Simulation summary

Crystal  Case  Theory  Remark  Result
OH coadsorbed with acac on Mo(321) (acac preadsorbed at 1.8 nm⁻²)  1.67 nm² cell, acac: acetylacetonate  rev-vdW-DF2  the layer has a lower arrangement that the search missed  Bader net charge Q_ads -0.62 e; adsorption-induced work function change -0.01 eV; upper end of the adsorbate's harmonic vibrational spectrum 3627 cm^-1
Ir(Me-amd)(CO)2 adsorbed on Ir(111) precovered with 5.0 C2H5 per nm²  1.61 nm² cell, Me-amd: N,N'-dimethylacetamidinate  rev-vdW-DF2  -  Bader net charge Q_ads -0.20 e; adsorption-induced work function change -0.68 eV; upper end of the adsorbate's harmonic vibrational spectrum 3056 cm^-1
TaHCp2 adsorbed on N-terminated ε-TaN(10-11)  -  rev-vdW-DF2  an adsorbate's ring lies on the surface, and has nearly left its metal; some starts fell apart, so it may be short-lived  Bader net charge Q_ads -0.70 e
Ti(N(CH3)2)3Cp adsorbed on Si-terminated C54-TiSi2(111) precovered with 7.7 CH3 per nm²  1.82 nm² cell  rev-vdW-DF2  -  Bader net charge Q_ads -0.01 e; adsorption-induced work function change -0.08 eV; upper end of the adsorbate's harmonic vibrational spectrum 3162 cm^-1